- isolated system of one neutral phosphorus atom and one neutral niobium atom, lowest electronic state found, classical scattering by the repulsive part of the potential, by centre-of-mass energy: scalar-relativistic r²SCAN (remark: not checked against measurements) momentum-transfer cross section (at 100 eV) 3.84 Å², momentum-transfer cross section (at 300 eV) 2.32 Å², momentum-transfer cross section (at 1000 eV) 1.13 Å², momentum-transfer cross section (at 3000 eV) 0.541 Å²
- isolated system of one neutral boron atom and one neutral zirconium atom, lowest electronic state found, classical scattering by the repulsive part of the potential, by centre-of-mass energy: scalar-relativistic MP2 (remark: not checked against measurements) momentum-transfer cross section (at 100 eV) 2.39 Å², momentum-transfer cross section (at 300 eV) 1.34 Å², momentum-transfer cross section (at 1000 eV) 0.601 Å², momentum-transfer cross section (at 3000 eV) 0.252 Å²
- isolated system of one neutral barium atom and one neutral lanthanum atom, lowest electronic state found, classical scattering by the repulsive part of the potential, by centre-of-mass energy: scalar-relativistic r²SCAN (remark: not checked against measurements) momentum-transfer cross section (at 100 eV) 6.69 Å², momentum-transfer cross section (at 300 eV) 4.07 Å², momentum-transfer cross section (at 1000 eV) 2.17 Å², momentum-transfer cross section (at 3000 eV) 1.15 Å²
- isolated system of one neutral indium atom and one neutral iridium atom, lowest electronic state found, classical scattering by the repulsive part of the potential, by centre-of-mass energy: scalar-relativistic r²SCAN (remark: not checked against measurements) momentum-transfer cross section (at 100 eV) 5.53 Å², momentum-transfer cross section (at 300 eV) 3.64 Å², momentum-transfer cross section (at 1000 eV) 2.10 Å², momentum-transfer cross section (at 3000 eV) 1.19 Å²
- an isolated pair of neutral Sb and Cs atoms, lowest electronic state found, classical scattering by the repulsive part of the potential, by centre-of-mass energy: scalar-relativistic CCSD(T) (remark: not checked against measurements) momentum-transfer cross section (at 100 eV) 6.31 Å², momentum-transfer cross section (at 300 eV) 3.91 Å², momentum-transfer cross section (at 1000 eV) 2.17 Å², momentum-transfer cross section (at 3000 eV) 1.15 Å²
- an isolated pair of neutral Re and Au atoms, lowest electronic state found, classical scattering by the repulsive part of the potential, by centre-of-mass energy: scalar-relativistic LDA (remark: not checked against measurements) momentum-transfer cross section (at 100 eV) 5.45 Å², momentum-transfer cross section (at 300 eV) 3.69 Å², momentum-transfer cross section (at 1000 eV) 2.23 Å², momentum-transfer cross section (at 3000 eV) 1.32 Å²
- an isolated pair of neutral He and Y atoms, lowest electronic state found, classical scattering by the repulsive part of the potential, by centre-of-mass energy: scalar-relativistic MP2 (remark: not checked against measurements) momentum-transfer cross section (at 100 eV) 1.68 Å², momentum-transfer cross section (at 300 eV) 0.815 Å², momentum-transfer cross section (at 1000 eV) 0.307 Å², momentum-transfer cross section (at 3000 eV) 0.105 Å²
- isolated system of one neutral xenon atom and one neutral lanthanum atom, lowest electronic state found, classical scattering by the repulsive part of the potential, by centre-of-mass energy: scalar-relativistic Hartree-Fock (remark: not checked against measurements) momentum-transfer cross section (at 100 eV) 7.15 Å², momentum-transfer cross section (at 300 eV) 4.24 Å², momentum-transfer cross section (at 1000 eV) 2.22 Å², momentum-transfer cross section (at 3000 eV) 1.16 Å²